Simulation summary

GGA-PBEsol predicts that Sn4Ge3C [P-43m] (+2.4% uniaxial deformation along [111]) has a cell length a of 5.865 angstrom, a volumetric mass density of 5.805 g/cc, a mean nearest-neighbour distance of 2.417 angstrom, a smallest first-neighbour distance of tin of 2.289 angstrom, a first-shell Sn bond distance (max.) of 2.310 angstrom and a mean ε_trans of -0.544 %.